DFT results

monoclinic Bi1 Se2 (C2/m, no. 12), negative charge carriers (e⁻) by r2SCAN + spin-orbit coupling (remark: The undoped crystal's own electrons and holes change the coefficient by 10 μV/K or more up to 10¹⁸ per cm³ at 600 K and up to 10¹⁹ at 900 K, and the second set's often at heavier doping and lower temperature too. Those values hang on the gap, and on giving electrons and holes the same relaxation time. r2SCAN usually makes a gap too narrow. HSE06 gives these bands a gap of 0.70 eV) -> Seebeck coefficient at 600 K and a carrier concentration of 1e+18 cm⁻³ -425 μV K⁻¹, Seebeck coefficient at 600 K and a carrier concentration of 1e+19 cm⁻³ -298 μV K⁻¹, Seebeck coefficient at 600 K and a carrier concentration of 1e+20 cm⁻³ -173 μV K⁻¹, Seebeck coefficient at 600 K and a carrier concentration of 1e+21 cm⁻³ -59 μV K⁻¹
rhombohedral C1 Ca1 N2 (R3̄m, no. 166), holes by HSE06 + spin-orbit coupling -> Seebeck coefficient at 300 K and a carrier concentration of 1e+18 cm⁻³ 572 μV K⁻¹, Seebeck coefficient at 300 K and a carrier concentration of 1e+19 cm⁻³ 375 μV K⁻¹, Seebeck coefficient at 300 K and a carrier concentration of 1e+20 cm⁻³ 189 μV K⁻¹, Seebeck coefficient at 300 K and a carrier concentration of 1e+21 cm⁻³ 59 μV K⁻¹
beta-HfNCl, negative charge carriers (e⁻) by r2SCAN + spin-orbit coupling -> Seebeck coefficient at 300 K and a carrier concentration of 1e+18 cm⁻³ -598 μV K⁻¹, Seebeck coefficient at 300 K and a carrier concentration of 1e+19 cm⁻³ -399 μV K⁻¹, Seebeck coefficient at 300 K and a carrier concentration of 1e+20 cm⁻³ -202 μV K⁻¹, Seebeck coefficient at 300 K and a carrier concentration of 1e+21 cm⁻³ -39 μV K⁻¹
tetragonal Al1 Cr1 Ge1 O6 (P4₂nm, no. 102) by r2SCAN+U -> average phonon frequency 444 cm⁻¹, Debye temperature from the mean phonon frequency 851 K, width of the largest phonon bandgap 9 cm⁻¹, phonon zero-point energy EZP 82.5 meV/atom, specific heat at constant volume at 298 K 0.621 J/g·K
rhombohedral Cl8 Co1 Mg3 (R3̄m, no. 166), at 600 kelvin by r2SCAN+U+rVV10 -> phonon thermal conductivity 2.4 W/(m K), isotopically pure lattice thermal conductivity 2.5 W/(m K), κL at 100 nm grain size 2.1 W/(m K), phonon thermal diffusivity Dph 1.3 mm²/s, CV per unit volume 1.86 MJ/(m³ K), specific-heat-weighted anharmonic phonon linewidth in percent of frequency 5.5
wurtzite BeSe (P63mc), holes by r2SCAN + spin-orbit coupling -> Seebeck coefficient at 900 K and a carrier concentration of 1e+18 cm⁻³ 635 μV K⁻¹, Seebeck coefficient at 900 K and a carrier concentration of 1e+19 cm⁻³ 438 μV K⁻¹, Seebeck coefficient at 900 K and a carrier concentration of 1e+20 cm⁻³ 251 μV K⁻¹, Seebeck coefficient at 900 K and a carrier concentration of 1e+21 cm⁻³ 103 μV K⁻¹
orthorhombic Al1 O3 Sm1 (Pnma, no. 62) by HSE06 -> optical permittivity ε_opt 3.94, refractive index (RI) 1.98, birefringence magnitude 0.034, normal-incidence reflectivity from ε∞ 0.109, electronic polarisability 6.17 Å³ per formula unit
BaBi2B4O10 (P21/c) by r2SCAN -> highest polar longitudinal optical phonon frequency 1392 cm⁻¹
monoclinic Hg1 Mg2 Se3 (Cc, no. 9), at 300 kelvin by r2SCAN+rVV10 -> phonon thermal conductivity 1.1 W/(m K), isotopically pure lattice thermal conductivity 1.2 W/(m K), κL at 100 nm grain size 0.83 W/(m K), phonon thermal diffusivity Dph 0.79 mm²/s, CV per unit volume 1.44 MJ/(m³ K), specific-heat-weighted anharmonic phonon linewidth in percent of frequency 3.0
orthorhombic Ag1 N1 O5 Te1 (Pbcn, no. 60) by r2SCAN -> mean phonon frequency ⟨ω⟩ for Ag atoms 81 cm⁻¹, mean phonon frequency ⟨ω⟩ for N atoms 915 cm⁻¹, mean phonon frequency ⟨ω⟩ for Te atoms 175 cm⁻¹, mean phonon frequency ⟨ω⟩ for O atoms 444 cm⁻¹
rhombohedral B6 O18 Sc1 Sr6 Y1 (R3̄, no. 148) by r2SCAN -> static relative permittivity 11.1
monoclinic Ge1 Li2 O4 Zn1 (Pc, no. 7) by r2SCAN -> root-mean-square displacement of Li along one axis at 0 K 0.079 Å, root-mean-square displacement of Zn along one axis at 0 K 0.043 Å, root-mean-square displacement of Ge along one axis at 0 K 0.036 Å, root-mean-square displacement of O along one axis at 0 K 0.055 Å
monoclinic Ga6 O14 Sr5 (P2₁/c, no. 14), negative charge carriers (e⁻) by HSE06 + spin-orbit coupling -> Seebeck coefficient at 300 K and a carrier concentration of 1e+18 cm⁻³ -365 μV K⁻¹, Seebeck coefficient at 300 K and a carrier concentration of 1e+19 cm⁻³ -179 μV K⁻¹, Seebeck coefficient at 300 K and a carrier concentration of 1e+20 cm⁻³ -52 μV K⁻¹
triclinic Ga1 Se2 (P1̄, no. 2), at 300 kelvin by r2SCAN+rVV10 -> phonon thermal conductivity in the a direction inside one 100 nm grain 5.3 W/(m K), single-grain lattice thermal conductivity κl (b axis, 100 nm grain) 0.68 W/(m K), grain-interior phonon thermal conductivity parallel to c at 100 nm grain size 3.0 W/(m K)
orthorhombic Ag2 Se3 Si1 (Cmc2₁, no. 36) by HSE06 + spin-orbit coupling -> undoped electrical conductivity over relaxation time at 900 K 0.00053 ×10¹⁸ per Ω m s
triclinic As2 F12 Pd1 (P1̄, no. 2) by r2SCAN + spin-orbit coupling (remark: The undoped crystal's own electrons and holes change the coefficient by 10 μV/K or more up to 10¹⁹ per cm³ at 600 K and up to 10²⁰ at 900 K, and the second set's often at heavier doping and lower temperature too. Those values, of which some even have their sign reversed, hang on the gap, and on giving electrons and holes the same relaxation time. r2SCAN usually makes a gap too narrow. HSE06 gives these bands a gap of 2.97 eV; The holes are so heavy that they may hop rather than move in bands, which the calculation assumes) -> undoped electrical conductivity over relaxation time along the best-conducting direction at 600 K 0.0031 ×10¹⁸ per Ω m s, undoped electrical conductivity over relaxation time along the best-conducting direction at 900 K 0.079 ×10¹⁸ per Ω m s, second-largest principal value of intrinsic σ/τ at 600 K 0.00026 ×10¹⁸ per Ω m s, second-largest principal value of intrinsic σ/τ at 900 K 0.0052 ×10¹⁸ per Ω m s, undoped electrical conductivity over relaxation time along the third principal axis at 600 K 4.3e-05 ×10¹⁸ per Ω m s, undoped electrical conductivity over relaxation time along the third principal axis at 900 K 0.00079 ×10¹⁸ per Ω m s